tantalum zinc nitride (Ta3Zn2N) (P4132, no. 213), (001) slab, 6.9 Å thick film / SevenNet-0 (machine-learned potential) / specific surface energy: 2.19 J m-2
Ti2PBi (P63/mmc), (11-20) surface, 3.6 Å film / vdW-DF2 (remark: doubtful: it includes the strain energy of another functional's geometry) / specific surface energy: 0.69 J m-2
Au6GeBi2 (P-3m1), (0001) surface, 11.6 Å film / HSE06 (remark: doubtful: it includes the strain energy of another functional's geometry) / specific surface energy: 0.59 J m-2
Cs2IrClBr5(100) (I4mm, no. 107), 7.4 Å thick film / LDA (remark: doubtful: it includes the strain energy of another functional's geometry) / specific surface energy: 0.18 J m-2
Gd2OS2(110) (P21/c, no. 14), 10.6 Å thick film / PET-OMat-S+D3(BJ) (machine-learned potential) / specific surface energy: 1.32 J m-2
Sr-Cu-Ga-Al compound SrCuGa2Al (I-4m2, no. 119), (100) slab, 4.2 Å thick film / r2SCAN+SOC / specific surface energy: 1.00 J m-2
Pd-Au-Ag compound Pd6Au5Ag (P2/m, no. 10), (001) slab, 13.7 Å thick film / HSE06 (remark: doubtful: it includes the strain energy of another functional's geometry) / specific surface energy: 1.07 J m-2
Ti3Nb2Ru5 (P4/mmm), (101) surface, 12.0 Å film / HISS (remark: doubtful: it includes the strain energy of another functional's geometry) / specific surface energy: 2.97 J m-2
hafnium copper silicide (Hf3Cu4Si2) (P-62m, no. 189), (10-10) slab, 5.4 Å thick film / r2SCAN+SOC (remark: doubtful: it includes the strain energy of another functional's geometry) / specific surface energy: 2.45 J m-2
CaPt4Ge2 (P42/mnm), (001) surface, 9.8 Å film / TM (remark: doubtful: it includes the strain energy of another functional's geometry) / specific surface energy: 1.70 J m-2
NbIr4Al5 (P4/mmm), (101) surface, 8.7 Å film / SevenNet-l3i5 (machine-learned potential) / specific surface energy: 2.09 J m-2
Pt-Au-Cu compound Pt2Au2Cu3 (P-1, no. 2), (001) slab, 12.3 Å thick film / vdW-DF3-opt1 (remark: doubtful: it includes the strain energy of another functional's geometry) / specific surface energy: 1.82 J m-2
LaTaO4 (Cmc21), (110) surface, 3.8 Å film / PET-OMAD-S (machine-learned potential) / specific surface energy: 0.56 J m-2
AgAl7 (R-3m), (11-20) surface, 7.2 Å film / HSEsol (remark: doubtful: it includes the strain energy of another functional's geometry) / specific surface energy: 1.10 J m-2
Ti-Fe-Co compound TiFe2Co5 (I4/mmm, no. 139), (100) slab, 9.6 Å thick film / optPBE-vdW (remark: doubtful: it includes the strain energy of another functional's geometry) / specific surface energy: 2.33 J m-2
CrSbS3 (chromium antimony trisulfide) (Pnma, no. 62), (001) slab, 18.8 Å thick film / HSE06 / specific surface energy: 0.10 J m-2